* ordered Mg$_{0.5}$Hg$_{0.5}$S [#156]: r2SCAN shifted to the HSE06 gap long-wavelength refractive index 2.58, electronic contribution to the dielectric constant 6.67, index of refraction n for 589 nm light 2.92, Δn(λ → ∞) 0.311, birefringence at 589 nm 0.566, direct absorption edge (α = 1 μm⁻¹) 1.80 eV
* ZnInTiF6 [C2/c]: r2SCAN+U shifted to the HSE06 gap long-wavelength refractive index 1.60, electronic contribution to the dielectric constant 2.57, index of refraction n for 589 nm light 1.63, Δn(λ → ∞) 0.012, birefringence at 589 nm 0.014, V-number 30
* MnNa$_6$Br$_8$ [#225]: r2SCAN+U+rVV10 shifted to the HSE06 gap long-wavelength refractive index 1.72, electronic contribution to the dielectric constant 2.96, index of refraction n for 589 nm light 1.75, V-number 35, direct absorption edge (α = 1 μm⁻¹) 5.50 eV, calculated absorption threshold measured from the band-gap energy 0.69 eV
* Rb3Nb2Br9 [P63/mmc]: r2SCAN+rVV10 shifted to the HSE06 gap long-wavelength refractive index 2.26, electronic contribution to the dielectric constant 5.10, index of refraction n for 589 nm light 1.92, Δn(λ → ∞) 0.602, birefringence at 589 nm 0.181, direct absorption edge (α = 1 μm⁻¹) 1.21 eV
* rhombohedral AsBr₆RbTl₂ [R3̄]: r2SCAN+rVV10 shifted to the HSE06 gap long-wavelength refractive index 2.12, electronic contribution to the dielectric constant 4.49, index of refraction n for 589 nm light 2.24, Δn(λ → ∞) 0.001, birefringence at 589 nm 0.004, V-number 12
* TlPF6 [R-3]: r2SCAN shifted to the HSE06 gap long-wavelength refractive index 1.54, electronic contribution to the dielectric constant 2.37, index of refraction n for 589 nm light 1.55, Δn(λ → ∞) 0.013, birefringence at 589 nm 0.014, V-number 57
* EuNaPS$_4$ [#11]: r2SCAN shifted to the HSE06 gap long-wavelength refractive index 2.09, electronic contribution to the dielectric constant 4.39, index of refraction n for 589 nm light 2.26, Δn(λ → ∞) 0.084, birefringence at 589 nm 0.151, direct absorption edge (α = 1 μm⁻¹) 2.20 eV
* C$_{14}$H$_{28}$Eu$_2$N$_4$O$_{24}$ [#2]: r2SCAN+rVV10 shifted to the HSE06 gap long-wavelength refractive index 1.62, electronic contribution to the dielectric constant 2.63, index of refraction n for 589 nm light 1.65, Δn(λ → ∞) 0.126, birefringence at 589 nm 0.134, V-number 29
* TiNpScO$_6$ [#102]: r2SCAN shifted to the HSE06 gap long-wavelength refractive index 2.18, electronic contribution to the dielectric constant 4.77, index of refraction n for 589 nm light 2.26, Δn(λ → ∞) 0.173, birefringence at 589 nm 0.176, V-number 20
* AgTaO$_7$Se$_2$ [#63]: r2SCAN+rVV10 shifted to the HSE06 gap long-wavelength refractive index 2.05, electronic contribution to the dielectric constant 4.22, index of refraction n for 589 nm light 2.11, Δn(λ → ∞) 0.195, birefringence at 589 nm 0.214, V-number 28
* WHfK$_2$O$_6$ [#225]: r2SCAN shifted to the HSE06 gap long-wavelength refractive index 2.14, electronic contribution to the dielectric constant 4.56, index of refraction n for 589 nm light 2.22, V-number 19, direct absorption edge (α = 1 μm⁻¹) 4.07 eV, calculated absorption threshold measured from the band-gap energy 0.64 eV
* orthorhombic BrF₆LiRb₂ [Pmmn]: r2SCAN shifted to the HSE06 gap long-wavelength refractive index 1.57, electronic contribution to the dielectric constant 2.46, index of refraction n for 589 nm light 1.59, Δn(λ → ∞) 0.227, birefringence at 589 nm 0.245, V-number 42